Calculated properties

Q: What does r²SCAN give for Mg8Pt2Bi3 [Cmmm]?
A: The theoretical E_g is 0.0 eV.

Task: estimate the HISS result for Fe2PtPd(110) surface [P4/mmm] (3.8 Å slab).
Answer: theoretical E_g 0.0 eV

Q: What does mBEEF give for Pb2O3(001) surface [Pnma] (5.9 Å slab)?
A: The theoretical E_g is 1.7 eV.

Q: What does HISS+SOC give for a (11-20)-oriented film of Y3C2 (approximately 7 Å thick)?
A: The theoretical E_g is 0.0 eV.

Q: What does PBEsol give for the (100) surface of WRu3 [I4/mmm] (5.7 Å film)?
A: The theoretical E_g is 0.0 eV.

Task: estimate the HSE06 result for the (10-10) surface of LaPdSn [P-62m] (19.7 Å film).
Answer: theoretical E_g 0.0 eV

Task: estimate the HSEsol result for Ti2V4W3(0001) surface [P-3m1] (8.0 Å slab).
Answer: theoretical E_g 0.0 eV

Q: What does HISS give for CoCl3 [P-31m]?
A: The theoretical E_g is 4.0 eV.

Q: What does r²SCAN give for Ba3Si2As4 [C2/c]?
A: The theoretical E_g is 1.0 eV.

Q: What does N12 give for V8Sn(101) surface [I4/mmm] (8.6 Å slab)?
A: The theoretical E_g is 0.0 eV.

Task: estimate the TM result for MgWSe4 [P2/c].
Answer: theoretical E_g 0.0 eV

Q: What does HSE06 give for a (110)-oriented film of MgLaNiAl (≈8-Å-thick layer with the outermost Al substituted by In, indices in the ordered crystal's lattice basis)?
A: The theoretical E_g is 0.0 eV.

Q: What does MS-PBEl give for the (001) surface of LaIrGe [P213] (9.7 Å film)?
A: The theoretical E_g is 0.0 eV.
In experiments on bulk LaIrGe (tI12 (LaPtSi), I41md), the band gap is 0 eV (a metal, no gap).

Task: estimate the LDA result for the (010) surface of Ni5Si2 [Cccm] (11.0 Å film).
Answer: theoretical E_g 0.0 eV

Task: estimate the HISS result for Mn2Ge(10-10) surface [P63/mmc] (3.6 Å slab).
Answer: theoretical E_g 0.0 eV

Q: What does N12 give for SrScPt2Ga2(10-10) surface [P-3m1] (11.4 Å slab)?
A: The theoretical E_g is 0.0 eV.

Q: What does r²SCAN give for In3GaAsSb3(11-20) surface [R3m] (4.5 Å slab)?
A: The theoretical E_g is 1.4 eV.

Q: What does HISS+SOC give for a sheet of Ge3S2I2 [C2/m] (1 layer)?
A: The theoretical E_g is 1.9 eV.

Task: estimate the HSE06 result for Hg3Zn3Se2S2Te2 [Cm].
Answer: theoretical E_g 0.9 eV

Q: What does r²SCAN+SOC give for ZrRu2Si2(100) surface [I4/mmm] (6.1 Å slab)?
A: The theoretical E_g is 0.0 eV.

Task: estimate the HSE06 result for In3P2As(100) surface [Pmn21] (4.2 Å slab).
Answer: theoretical E_g 2.4 eV

Task: estimate the r²SCAN result for an atomically thin sheet of HfSTe.
Answer: theoretical E_g 0.3 eV

Task: estimate the BEEF-vdW result for Sr6S5Se [C2/m].
Answer: theoretical E_g 2.6 eV

Task: estimate the evGW0@r²SCAN result for Cs4AsP5 [Cm].
Answer: theoretical E_g 2.1 eV

Task: estimate the WC result for YPt2In(010) surface [P21/m] (8.7 Å slab).
Answer: theoretical E_g 0.0 eV

Task: estimate the SCAN result for SbSeCl [P63mc].
Answer: theoretical E_g 1.2 eV

Task: estimate the HSEsol result for a (111)-oriented film of Pd2Ni6N (≈8-Å-thick layer with the outermost Ni substituted by Cu, indices in the ordered crystal's lattice basis).
Answer: theoretical E_g 0.0 eV

Q: What does r²SCAN give for ScBi3O6 [P21/c]?
A: The theoretical E_g is 2.7 eV.

Q: What does HSE06 give for InGa3Al2As6 [C2]?
A: The theoretical E_g is 1.6 eV.

Task: estimate the HSEsol result for Mg2Zn2Al(100) surface [P4/mbm] (9.9 Å slab).
Answer: theoretical E_g 0.0 eV

Task: estimate the r²SCAN result for Cd4ZnSTe2Se2 [C2].
Answer: theoretical E_g 1.0 eV

Task: estimate the rev-vdW-DF2 result for an atomically thin sheet of PtTeCl2 [P-1] (N = 4 layers).
Answer: theoretical E_g 1.2 eV